Calculated properties

compound  case  method  remark  log10 of the zero-point-corrected reverse rate per second (at 125 °C)  log10 of the zero-point-corrected reverse rate per second (at 400 °C)
O vacancy near the interface of SiO2 on relaxed Si0.25Ge0.75(001)  0.1 Å into the Si0.25Ge0.75 from interface 1, total charge 0, reaction: Si-Si + H2 → Si-H + H-Si  HISS + transition-state theory with a kT/h prefactor  one path at one site in one model; not checked against measurements  -10.6  -0.8
near-interface Si dangling bond with three O back-bonds at SiO2/Si-strained Si0.75Ge0.25(001)  3.6 Å into the amorphous SiO2 from interface 2, total charge 0, reaction: Si• + HCl → Si-Cl + H  r2SCAN + transition-state theory with a kT/h prefactor  one path at one site in one model; the released atom ends up bonded, not free; an end point may not be fully relaxed; more than one step, with one saddle converged; not checked against measurements  -8.6  0.4
silicon dangling bond with two Si neighbors and one O neighbor, near the interface of a HfO2/SiO2 bilayer on Si(001)  0.5 Å into the Si from interface 4, the lower (001) face of Si against SiO2, total charge 0, reaction: Si-H + H′2 → Si-H′ + HH′  r2SCAN + transition-state theory with a kT/h prefactor  one path at one site in one model; the same calculation in HSE06 missed its lab check  -15.7  -3.8
defect-free O site near the all-amorphous interface of Al2O3 on In3GaZn2O8  3.2 Å into the amorphous Al2O3 from interface 2, total charge +1, reaction: O-H → H on another O, sought towards the channel's middle  HISS + transition-state theory with a kT/h prefactor  one path at one site in one model; the bonds that change differ from those named; the products have a lower arrangement; not checked against measurements  -0.4  5.2
oxygen vacancy near the interface between amorphous Al2O3 and ZnO(11-20)  5.3 Å into the amorphous Al2O3 from interface 1, total charge +1, reaction: H in the O vacancy → the vacancy + H on a nearby anion  HSE06 + transition-state theory with a kT/h prefactor  one path at one site in one model; the products have a lower arrangement; not checked against measurements  -1.2  4.8
a regular O atom near the interface of amorphous Al2O3 on bixbyite In2O3(001)  5.1 Å into the amorphous Al2O3 from interface 2, total charge +1, reaction: O-H → H on another O, sought towards the channel's middle  r2SCAN + transition-state theory with a kT/h prefactor  one path at one site in one model; not checked against measurements  9.9  11.4
a Si dangling bond (backed by three C) near the interface of SiO2 on the polar faces of 4H-SiC  0.8 Å into the 4H-SiC from interface 1, the Si face, (0001), of 4H-SiC against SiO2, total charge -1, reaction: Si-H → H in one of that atom's back bonds  HISS + transition-state theory with a kT/h prefactor  one path at one site in one model; the bonds that change differ from those named; the same calculation in HSE06 missed its lab check  8.4  10.5
three-coordinated Si bonded to one Ge, one O and one Si near the interface of HfO2/SiO2 on Si0.75Ge0.25(001) biaxially strained to Si  0.6 Å into the Si0.75Ge0.25 from interface 1, the upper (001) face of Si0.75Ge0.25 against SiO2, total charge 0, reaction: Si• + HF → Si-F + H  r2SCAN + transition-state theory with a kT/h prefactor  one path at one site in one model; the released atom ends up bonded, not free; not checked against measurements  -10.5  -0.7
O₂Si≡Si• centre near the SiO2/Si(110) interface  1.4 Å into the amorphous SiO2 from interface 1, total charge 0, reaction: Si-H + H2O → Si-OH + H2  r2SCAN+rVV10 + transition-state theory with a kT/h prefactor  one path at one site in one model; the products have a lower arrangement; not checked against measurements  -8.9  0.2
regular In-O bond near the a-Al2O3/a-InGaZnO4 interface  3.3 Å into the amorphous InGaZnO4 from interface 2, total charge 0, reaction: In-O + HF → In-F + H-O  r2SCAN+rVV10 + transition-state theory with a kT/h prefactor  one path at one site in one model; more than one step, with one saddle converged; not checked against measurements  3.6  7.6
defect-free O site near the all-amorphous interface of Al2O3 on InGa3Zn2O8  6.5 Å into the amorphous InGa3Zn2O8 from interface 2, total charge +1, reaction: O-H → H on another O, sought towards the channel's middle  HISS + transition-state theory with a kT/h prefactor  one path at one site in one model; not checked against measurements  8.8  10.7
a Ga dangling bond (backed by three As) near the interface of HfO2 on GaAs(110)  1.0 Å into the GaAs from interface 1, the upper (110) face of GaAs against HfO2, total charge 0, reaction: Ga• + H2 → Ga-H + H  LC-ωPBE + transition-state theory with a kT/h prefactor  one path at one site in one model; the H2 is bound to the site; the released atom ends up bonded, not free; an end point may not be fully relaxed; the products have a lower arrangement; not checked against measurements  7.2  9.8